Computed values

formula	space group	case	theory	remark	⟨v<sub>F</sub>⟩ [10⁵ m/s]
Al2Y	I4/mmm	-	LDA	doubtful	5.012
Zr<sub>3</sub>Te	Pm-3m	-	r2SCAN	doubtful	3.590
LaScP<sub>2</sub>	P4/mmm	-	PBEsol	-	3.973
L12 Pd<sub>3</sub>Cu	-	-	PBEsol+SOC	doubtful	3.171
BaCuGe<sub>2</sub>	R-3m	in the unit cell of BaPdGe<sub>2</sub>	WC	-	5.718
Sr<sub>2</sub>CuSi	R3m	in the unit cell of Sr<sub>2</sub>CuGa	PBEsol	doubtful	2.504
LaPt<sub>2</sub>Sn	R-3m	-	r2SCAN	doubtful	6.729
HfPd	P4/nmm	-	SOGGA	doubtful	2.784
tin arsenide (SnAs)	P6<sub>3</sub>/mmc	-	PBEsol	doubtful	9.566
Ca<sub>2</sub>AgSn	P4/mmm	-	PBEsol	doubtful	6.941
NiAs-type scandium monotelluride	-	-	r2SCAN	doubtful	2.974
Ni<sub>2</sub>AuIn	P4/mmm	-	HSE12s	doubtful	5.598